Calculated properties

1. MgScAu2Si2 (P-6m2), neutral Au-on-Sc antisite, 24-atom cell: HSE06 electronic DOS in a window of about ±0.4 eV centered on the Fermi energy 0.239 states/eV per atom
2. tetragonal CaSi2, Sr-on-Ca substitution, on 1 of 18 sublattice sites: MS-PBEl electronic DOS in a window of about ±0.4 eV centered on the Fermi energy 0.267 states/eV per atom
3. CoCuFeGe2 (Pmma, orthorhombic): vdW-DF2 electronic DOS in a window of about ±0.4 eV centered on the Fermi energy 0.800 states/eV per atom
4. BaGaP2O8 (P-3): HSE06 electronic DOS in a window of about ±0.4 eV centered on the Fermi energy 0.506 states/eV per atom
5. AuLa2Rh2 (P2/m, monoclinic): HSE06 electronic DOS in a window of about ±0.4 eV centered on the Fermi energy 0.443 states/eV per atom
6. Sc4SeS2 (R-3m), neutral Sc vacancy (3-fold site), 28-atom cell: v2-sregTM electronic DOS in a window of about ±0.4 eV centered on the Fermi energy 0.658 states/eV per atom
7. Cu3Au-type Ni3Pt, Mg-on-Pt substitution, on 1 of 8 sublattice sites: r2SCAN electronic DOS in a window of about ±0.4 eV centered on the Fermi energy 0.994 states/eV per atom, total magnetic moment per cell 20.57 Bohr magnetons, largest local magnetic moment (spin contribution) 0.829 Bohr magnetons
8. β1-Ni3Si, Fe-on-Si substitution, on 1 of 8 sublattice sites: PBEsol electronic DOS in a window of about ±0.4 eV centered on the Fermi energy 0.710 states/eV per atom, spin polarization around the Fermi energy -12.68 %, total magnetic moment per cell 6.209 Bohr magnetons, largest local magnetic moment (spin contribution) 3.015 Bohr magnetons